First-principles data

NaCr5Se8 (C2/m) was studied in r²SCAN fit to orders, mean field, where its mean-field Curie temperature from energy mapping equals 245 K.